A Zn atom (bonded to 3 O; to 4 O without the defect; 2.15 Å from the defect) at an O vacancy holding one H (charge -1; as H on metal; the missing O was bonded to 2 In and 1 Ga; nearest metals Zn at 1.5 Å, In at 1.9 Å, Zn at 2.1 Å, Zn at 2.6 Å and Ga at 3.0 Å) in non-crystalline InGaZnO$_{4}$ formed by cooling at 270 kelvin per picosecond was studied in r²SCAN (remark: not checked against measurements; a learned potential made the glass; metals trap two of the electrons, and in HSE06 such forms are almost never as stable as charge +1; includes a lasting rearrangement of the glass; without the cell's charged background, about 0.2 eV higher per unit of positive charge; with the core hole its sign may differ), where its initial-state chemical shift of the Zn 1s binding energy from its mean in the defect-free film equals 1.07 eV and its initial-state ΔBE(Zn 1s) vs. the same atom without the defect equals 0.44 eV. antipolar orthorhombic (Pbca) Hf0.5Zr0.5O2 with Si on 3.12% of the cation sites (stress-free, one quasi-random Zr16Hf15SiO64 cell) was studied in r²SCAN+rVV10, where its CN_eff(Si) equals 4.7, its d$_{mean}$(Si), bond length equals 1.768 Å, its CN_eff(Hf) equals 6.8, its d$_{mean}$(Hf), bond length equals 2.133 Å, its CN_eff(Zr) equals 6.8 and its d$_{mean}$(Zr), bond length equals 2.145 Å. Within LAK ΔSCF on r²SCAN geometries, an In atom (neighbours O at 2.05, 2.11, 2.12, 2.20, 2.23 and 2.27 Å; nearest metal Ga at 2.85 Å; 2.73 Å from the defect) at interstitial H (charge +1; as a hydroxyl; nearest metals In at 2.5 Å, In at 2.7 Å, In at 2.7 Å, In at 2.9 Å and In at 3.0 Å) in In-Ga-O in the amorphous phase (In:Ga at. ratio 3:1) (remark: not checked against measurements; a learned potential made the glass; includes a lasting rearrangement of the glass; without the cell's charged background, about 0.2 eV higher per unit of positive charge) is found to have an In 3d binding energy relative to the average for indium in the defect-free film of -0.45 eV. The reaction O-H* + ZnEt2 → O-ZnEt* + C2H6 (first ligand exchange) on hydroxylated anatase TiO$_{2}$(001) with 4.7×10¹⁴ cm⁻² terminal OH groups (1.28 nm² cell) was studied in r²SCAN+rVV10, where its Bader net atomic charge on the reacting H atom, transition state equals 0.48 e, its Bader net atomic charge on the reacting Zn atom, transition state equals 0.94 e and its Bader net atomic charge on the reacting C atom, transition state equals -0.39 e. Within r²SCAN, fcc Ir(511) with a flat, clean surface (primitive surface cell) is found to have a top interlayer relaxation Δd$_{12}$ (negative = contraction) of -8.7 %. Within HSE06 ΔSCF on r²SCAN+rVV10 geometries, a C atom (bonded to H, C and S, and to Si of the surface; one of 2 alike) of intact adsorbed thiophene on unpassivated silicon (100) in the p(2×2) tilted-dimer structure (coverage 0.85 per nm²) (remark: its lab check passed, but had no case like this) is found to have an E$_{B}$(C 1s) (adsorbate-free surface E$_{vac}$ = 0, calibrated to one experimental line) of 289.67 eV. the reaction CH3C(CH2)CH2* + O* → tmm* + OH* on Mo(111) (tmm: trimethylenemethane) was studied in optB88-vdW//rev-vdW-DF2 (remark: the same calculation in rev-vdW-DF2 missed its lab check), where its barrier height from the separately adsorbed reactants equals 0.86 eV. Within B3LYP-D4/C-PCM, the third intermediate in the aqueous cleavage of the Si-O bond of Si(OH)2F-OSiH3 (a cluster model of SiO2) by acid hydrolysis with H3O⁺ (6 further explicit waters, etchant at 1 mol/L, associative path; at this point: adduct) is found to have a Si–O_LG distance (LG: leaving group) of 1.964 Å.